Computed values

- YbRu<sub>2</sub>Si<sub>2</sub> (space group #139): r2SCAN meta-GGA lowest zone-center optical phonon frequency (negative if imaginary) 98.05 1/cm